First-principles data

DFT (r2SCAN) predicts that Zr4RuRh (P4/mmm) has a length of lattice vector a of 3.298 Å, a cell parameter along the c axis of 10.56 Å, a D_calc of 8.221 g/cm³, an average nearest-neighbor distance of 2.839 Å and a mean nearest-neighbour (NN) distance of ruthenium for a coordination number of 8 of 2.833 Å.

optPBE-vdW gives TaMoN2 (Pmm2, #25) a density of electronic states g(E) within roughly 0.2 eV on either side of the Fermi level of 0.407 states/eV per atom, an avg. Fermi velocity v_F of 4.239 10⁵ m/s, a free-carrier plasma energy averaged over all directions of 4.537 eV and a direction-averaged resistivity scaling figure of merit (ρ_0λ) of 11.61 10⁻¹⁶ Ω m².

MACE-MPA-0 (machine-learned potential) gives Ba2CaTaSe6 (C2/m, #12) (remark: doubtful: it relaxed to a cell whose proportions differ from the given one's by over 8%; without LO-TO splitting) a highest phonon wavenumber at q = 0 (without LO–TO splitting) of 222 cm^-1.

DFT (r2SCAN) gives BeCdSe2 (Cm, #8) ((010) in-plane biaxial strain of -2.25%, no out-of-plane cell relaxation) (remark: doubtful: two programs disagree under PBEsol) a strain energy of 11.57 meV atom⁻¹.

DFT (PBEsol) gives Sc2InY2N5 (C2/m, #12) a calculated bandgap of 0.70 eV.

CHGNet 0.3.0 (machine-learned potential) gives PbO2 (lead dioxide) (I4/m, #87) (-4.5% strain along the [110] axis, no transverse cell relaxation) a lowest ω_opt(Γ) (< 0 if imaginary) of 53.06 cm^-1.

DFT (PBEsol) gives SrLuPt2Ga2 (P-3m1, #164) a resistivity ρ at 300 K of 23.1 μΩ·cm.

PET-OMat-S (machine-learned potential) predicts that Sc3In3GaN7 (R3m, #160) has a single-crystal elastic constant C44 of 98.65 GPa, a VRH Poisson's ratio of 0.253, a polycrystalline longitudinal sound velocity of 7.032 km s⁻¹, a speed of sound (shear waves, polycrystal) of 4.045 km s⁻¹ and a Debye temperature Θ_D from the average sound velocity of 585.3 K.

hybrid DFT (HSE06) predicts that MgLa2ZrO6 (R-3, #148) has a lowest ω_opt(Γ) (< 0 if imaginary) of -46.06 cm^-1.

hybrid DFT (HSE06) predicts that CaPtZn2 (P4/mmm, #123) has a formation energy from the elements of -0.36 eV atom⁻¹.

DFT (PBEsol) predicts that TiHgSe2 (R3m, #160) has a single-crystal elastic constant C44 of -0.94 GPa.

DFT (PBEsol) predicts that Y3ZnAl3Si2 (P-62m) has a single-crystal elastic constant C33 of 156.7 GPa, a single-crystal elastic constant C44 of 79.17 GPa, a VRH Poisson's ratio of 0.237, a polycrystalline longitudinal sound velocity of 6.066 km s⁻¹, a speed of sound (shear waves, polycrystal) of 3.561 km s⁻¹ and a Debye temperature Θ_D from the average sound velocity of 439.8 K.

hybrid DFT (HSE06) gives MoRh2Cu (Pmmm, #47) a cell volume per atom of 13.5 Å³ per atom.

PBEsol+D3(BJ)-ATM predicts that CsAgMgTe2 (I-4m2, #119) (uniaxial strain ∥ [100]: +1.5%) has a calculated bandgap of 1.76 eV.

SCAN predicts that LaNi2P2 (I4/mmm) (on the lattice of ZrNi2P2) has a calculated bandgap of 0.00 eV.

hybrid DFT (HSE06) gives Zn3Si (Pmmm, #47) (remark: doubtful: it includes the strain energy of another functional's geometry) a formation energy from the elements of 0.22 eV atom⁻¹.

hybrid DFT (HSE06) gives ordered Al0.25Ga0.75O (P1, #1) (remark: doubtful: it includes the strain energy of another functional's geometry) a mixing enthalpy with respect to Imm2 GaO and Imm2 AlO of -24.05 meV atom⁻¹.

BLYP predicts that MgNiP (P63/mmc, #194) (remark: doubtful: it includes the strain energy of another functional's geometry) has a formation energy from the elements of -0.52 eV atom⁻¹.

DFT (PBEsol) gives ordered CuAlSe0.5S0.5Te (C2, #5) (remark: without LO-TO splitting) a highest phonon wavenumber at q = 0 (without LO–TO splitting) of 380 cm^-1.

MACE-MPA-0 (machine-learned potential) predicts that Au6LiAg (Cmmm, #65) (+1.5% strain along the [010] axis, no transverse cell relaxation) has a strain energy of 1.517 meV atom⁻¹ and a σ (uniaxial, tension positive) of 1.807 GPa.

DFT (PBEsol) predicts that ZnAlPS (R3m, #160) has a direction-averaged hole mass m_h (harmonic mean) of 0.359 m_0, a polycrystalline shear modulus in the Voigt-Reuss-Hill approximation of 40.49 GPa, an E_VRH of 104.2 GPa, a single-crystal elastic constant C11 of 143.3 GPa and a single-crystal elastic constant C12 of 53.87 GPa.

SCAN gives WVIr2 (P4/mmm, #123) a density of electronic states g(E) within roughly 0.2 eV on either side of the Fermi level of 0.726 states/eV per atom and an avg. Fermi velocity v_F of 5.109 10⁵ m/s.

RPA@r²SCAN gives Al2CS (P-4m2, #115) a formation energy from the elements of -0.80 eV atom⁻¹.

DFT (PBEsol) predicts that Mg2CdZnSe4 (Amm2) has a lowest ω_opt(Γ) (< 0 if imaginary) of 36.41 cm^-1, a mean clamped-ion dielectric constant of 5.997, a Tr(κ_L)/3 at 300 K of 6.145 W/mK, a mean phonon thermal conductivity κ_ph at 300 K, excluding phonon-isotope scattering of 6.349 W/mK and a mean long-wavelength refractive index of 2.449.